DFT results

Crystal & Symmetry & Case & Functional & Remark & Result \\
\hline
Ti5Si3 & P63/mcm & Mn5Si3-type structure, in tension along [0001], other stresses relaxed & DFT (r2SCAN) & run without spin, though a magnetic state lies lower at the highest stress; past the first instability in r2SCAN & smallest Christoffel matrix eigenvalue ρv² over all directions at 10% tensile strain -5.2 GPa; smallest Christoffel matrix eigenvalue ρv² over all directions at 17.5% tensile strain 16.6 GPa \\
cubic Ru & No. 225 & stretched along [100] with all other stress components relaxed to a constant 8 GPa hydrostatic pressure, stress and strain in excess of their hydrostatic values & DFT (r2SCAN) & - & smallest Christoffel matrix eigenvalue ρv² over all directions at 7.5% tensile strain 130.3 GPa \\
RuSi & Pm-3m & under a constant hydrostatic pressure of 4 GPa, in shear on (110) along [001], other stresses relaxed, stress and strain counted from the hydrostatic state & DFT (r2SCAN) & past the first instability in r2SCAN & minimum eigenvalue of the acoustic tensor at 14% shear strain 68.3 GPa; minimum eigenvalue of the acoustic tensor at 24.5% shear strain 23.7 GPa \\
BP & F-43m & in tension along [110], other stresses relaxed & DFT (r2SCAN) & past the first instability in r2SCAN & smallest Christoffel matrix eigenvalue ρv² over all directions at 22.5% tensile strain 14.4 GPa \\
hexagonal MoSi$_2$ & No. 180 & C40 phase, under uniaxial tensile stress along [2$\bar{1}$$\bar{1}$0] & DFT (r2SCAN) & treated as a metal, though r2SCAN gives it a small gap & smallest Christoffel matrix eigenvalue ρv² over all directions at 15% tensile strain 28.1 GPa \\
GaSb & F-43m & in uniaxial strain normal to (100), lateral lattice held & DFT (r2SCAN) & - & smallest Christoffel matrix eigenvalue ρv² over all directions at 27% tensile strain 6.7 GPa \\